DFT results

compound  system  theory  change in TiCl height from 0 to 13.2 fs [Å]  change in TiCl height from 0 to 24.17 fs [Å]  change in TiCl height from 0 to 38.94 fs [Å]  change in TiCl height from 0 to 58.43 fs [Å]  change in TiCl height from 0 to 80.88 fs [Å]  change in TiCl height from 0 to 111.76 fs [Å]
initially bare TiN(100), then modified (added Cl: 1.4 per nm²)  recoil ejection of TiCl from the surface, kick along the outward normal to the group TiCl as a whole, which has 5 Ti-N bonds to the surface and whose Ti lies 2.35 Å below the highest atom, 0.71 nm² cell at 0 K, one trajectory after a recoil of 8.739 eV  r2SCAN molecular dynamics  0.580  1.02  1.53  2.05  2.51  3.00